First-principles data

orthorhombic Li4AgFeO4 (Aea2, No. 41) | PBE+U | volume per atom: 11.1 A^3/atom
orthorhombic TiSi2O6 (C222, No. 21) | SevenNet-l3i5 (machine-learned potential) | volume per atom: 16.0 A^3/atom
hexagonal SrAu2 (P6/mmm, No. 191) | PBE+D3(BJ) (remark: without LO-TO splitting) | highest optical phonon frequency at Γ: 128 1/cm
tetragonal K2TaSbO6 (P4/mmm, No. 123) | MACE-MPA-0 (machine-learned potential) (remark: without LO-TO splitting) | highest optical phonon frequency at Γ: 771 1/cm